We ran HSE (33% exact exchange) on a crystal of AlN grown at anion share 0.74 and a temperature of 1400 °C, with magnesium doping of 10^16 per cm³ and found that its acceptor level is 0.908 eV.
We ran LDA on Er₂NiBi₂ [P4̄m2] (remark: 4f moments left out) and found that its net magnetic moment is 0.00 μB per atom.
When K4NO4(NO3) [Cm] is calculated with r²SCAN, the net magnetic moment is 0.00 μB per atom.
We ran r²SCAN on ZrGa2Al [I4/mmm] and found that its density is 6.30 g/cm³, its cohesive energy is 4.24 eV/atom and its states at Fermi level is 0.24 per eV per atom.
When Ge₃SiO₈ [P2₁/c] is calculated with r²SCAN, the hole self-trapping energy is 0.13 eV and the depth of the self-trapped hole's level is 0.91 eV.
We ran r²SCAN on Ru₅Ir₃B₄ [P6̄m2] and found that its density is 13.67 g/cm³, its energy above competing phases is 42 meV/atom, its cohesive energy is 6.68 eV/atom and its states at Fermi level is 0.43 per eV per atom.
When KAs₂F₇ [P2₁/c] is calculated with r2SCAN+rVV10, the volume is 15.4 Å³ per atom.
We ran r2SCAN+rVV10 on D022 Pd₃In and found that its formation energy is -0.51 eV per atom.